First-principles data

## Zr2Ta3C5 in R-3m, O_{C} defect (site 3 of 3), dopant: O, 6.67%
DFT (PBEsol) results
DOS near EF (about ±0.4 eV): 0.240 states/eV per atom